DFT results

CSi<sub>3</sub>O<sub>8</sub> in C2/m, monoclinic was studied in DFT (PBEsol), where its computed E<sub>g</sub> (direct) equals 3.079 eV.

Within rSCAN, InGa<sub>2</sub>PAs<sub>2</sub> in Imm2, orthorhombic (-3% biaxial strain in the (001) plane) is found to have a conduction-band effective mass of 0.07 m0.

TaNbC2 in P-3m1 was studied in SevenNet-l3i5 (machine-learned potential) (remark: without LO-TO splitting), where its highest phonon wavenumber at q = 0 (without LO–TO splitting) equals 550 cm⁻¹.

W<sub>5</sub>Ge<sub>3</sub>Si<sub>7</sub> in Fmm2, orthorhombic (+2.25% biaxial strain in the (001) plane) was studied in SCAN, where its computed VBM–CBM gap equals 0.00 eV.

CdSc<sub>2</sub>SnO<sub>6</sub> in P-6m2, hexagonal (at 3 GPa) was studied in DFT (PBE), where its computed VBM–CBM gap equals 0.00 eV.

Within DFT (r2SCAN), HfTi<sub>2</sub>V<sub>2</sub>N<sub>5</sub> in Immm, orthorhombic (+3% shear strain between [100] and [001]) is found to have a computed VBM–CBM gap of 0.00 eV.

Hf<sub>3</sub>ZrC<sub>4</sub> in Cmmm, orthorhombic (+1.5% uniaxial strain along [100]) was studied in rev-vdW-DF2, where its mean density of states in a window of roughly ±0.2 eV centred on E<sub>F</sub> equals 0.138 states/eV per atom.

Within PET-OMAD-S (machine-learned potential), zinc tin antimonide in I-42d, tetragonal is found to have a cell volume per atom of 30.9 Å³ per atom.

A sheet of indium monoselenide was studied in DFT (LDA) (remark: without LO-TO splitting), where its highest phonon wavenumber at q = 0 (without LO–TO splitting) equals 233 cm⁻¹.

Within SevenNet-0 (machine-learned potential), Sn2SSeTe2 in C2/m is found to have a cell volume per atom of 30.3 Å³ per atom.

A sheet of H<sub>2</sub>CdO<sub>2</sub> was studied in DFT (PBEsol), where its CBM depth below vacuum equals 2.09 eV.

manganese(II) selenide in I-4m2, tetragonal was studied in DFT (LDA), where its unit-cell edge length a equals 3.975 Å, its c lattice constant equals 5.439 Å, its crystal density equals 5.175 g/cm^3, its mean distance to the closest neighbouring atom equals 2.408 Å, its shortest Se–X distance (X in the first shell) equals 2.408 Å and its largest Se–ligand distance in the first coordination shell equals 2.408 Å. When MnSe (α, NaCl type, Fm-3m) is measured, the density is 5.47 g/cm³ (X-ray lattice constant).

Within DFT (PBEsol), FeCoPt<sub>2</sub>B<sub>2</sub> in Fmm2, orthorhombic is found to have a total magnetic moment per atom of 0.58 Bohr magnetons per atom.

Within PET-OMat-S (machine-learned potential), InGaN<sub>2</sub> in Cm, monoclinic (-1.5% uniaxial strain along [001]) is found to have an E(ε) − E(0) of 2.267 meV per atom and a uniaxial tensile stress (negative in compression) of -3.454 GPa.

Within DFT (PBE), Nb<sub>2</sub>Zr<sub>2</sub>N<sub>3</sub> in I4/mmm, tetragonal (+1.2% uniaxial strain along [110]) is found to have a unit-cell edge length a of 4.553 Å, a c lattice constant of 8.749 Å, a crystal density of 7.515 g/cm^3, a mean distance to the closest neighbouring atom of 2.180 Å, a shortest Zr–X distance (X in the first shell) of 2.171 Å and a largest Zr–ligand distance in the first coordination shell of 2.276 Å.

Co<sub>2</sub>NiCu<sub>2</sub> in R3m, rhombohedral was studied in EAM (force field), where its second-order elastic constant C<sub>44</sub> equals 53.55 GPa.

Within PBE+D3(BJ), SnHgSe<sub>2</sub> in Cm, monoclinic is found to have a compression modulus of 30 GPa.

Sc<sub>2</sub>GaAlN<sub>4</sub> in Cm, monoclinic (-4.5% biaxial strain in the (001) plane) was studied in DFT (PBE), where its largest N–ligand distance in the first coordination shell equals 2.831 Å and its strain perpendicular to the (001) plane equals 7.539 %.

Within DFT (PBEsol), GaAlAs<sub>2</sub> in Cm, monoclinic (+0.75% uniaxial strain along [100]) is found to have a cell volume per atom of 23.1 Å³ per atom.

MnCoPd<sub>3</sub>Fe<sub>3</sub> in Pmm2, orthorhombic was studied in DFT (PBE), where its crystal density equals 9.185 g/cm^3, its mean distance to the closest neighbouring atom equals 2.611 Å, its unit-cell edge length a equals 3.717 Å, its b lattice parameter equals 3.794 Å, its c lattice constant equals 7.702 Å and its average Fe-site bond length (12 nearest neighbors) equals 2.671 Å.

PbSi<sub>5</sub>N<sub>8</sub> in Pm, monoclinic was studied in PET-OMAD-S+D3(BJ) (machine-learned potential), where its cell volume per atom equals 11.2 Å³ per atom.

Within DFT (PBEsol), Sr<sub>2</sub>NbSnO<sub>6</sub> in P4/mmm, tetragonal is found to have a crystal density of 5.982 g/cm^3, a mean distance to the closest neighbouring atom of 2.186 Å, a unit-cell edge length a of 4.051 Å, a c lattice constant of 8.167 Å and an average Sr-site bond length (12 nearest neighbors) of 2.872 Å.

Within DFT (PBEsol), PtNi<sub>4</sub> in C2/m, monoclinic (spins alternating (010) planes) is found to have a crystal density of 12.55 g/cm^3 and a mean distance to the closest neighbouring atom of 2.449 Å.

Within LAK, Ni<sub>3</sub>AgIn<sub>6</sub> in P3m1, trigonal (-1.2% biaxial strain in the (11-20) plane) is found to have a mean density of states in a window of roughly ±0.2 eV centred on E<sub>F</sub> of 0.232 states/eV per atom.

Within DFT (PBE), AuCuSn<sub>2</sub> in P-3m1, trigonal (-2.4% biaxial strain in the (10-10) plane, other dimensions held) is found to have a mean distance to the closest neighbouring atom of 2.666 Å, a shortest Cu–X distance (X in the first shell) of 2.604 Å and a largest Cu–ligand distance in the first coordination shell of 2.733 Å.

Cs<sub>4</sub>CuMnF<sub>8</sub> in I4/mcm, tetragonal was studied in PBE+U, where its total magnetic moment per atom equals 0.43 Bohr magnetons per atom.

CsCuO2 in Cmcm (+1.5% biaxial strain in the (001) plane) was studied in hybrid DFT (HSE06), where its computed VBM–CBM gap equals 2.98 eV.

Within SevenNet-l3i5 (machine-learned potential), In<sub>3</sub>Ga<sub>5</sub>Te<sub>3</sub>Se<sub>5</sub> in P3m1, trigonal (remark: doubtful: it includes the strain energy of another functional's geometry) is found to have a ΔE<sub>f</sub> of -0.43 eV per atom.

PVO<sub>4</sub> in I4<sub>1</sub>/a, tetragonal was studied in MS2 (remark: doubtful), where its computed VBM–CBM gap equals 0.00 eV.

Within DFT (PBE), a sheet of GeO is found to have a lowest optical-branch frequency at the BZ center (negative for an imaginary mode) of 92.69 cm⁻¹.

Within DFT (LDA), ZrMoSe<sub>4</sub> in P2/m, monoclinic is found to have a mean density of states in a window of roughly ±0.2 eV centred on E<sub>F</sub> of 0.678 states/eV per atom and a maximum local spin moment of 0.000 μB.

Within PET-OMAD-S+D3(BJ) (machine-learned potential), WMoSe4 in P-6m2 (-1.2% biaxial strain in the (0001) plane) is found to have a lowest optical-branch frequency at the BZ center (negative for an imaginary mode) of 31.03 cm⁻¹.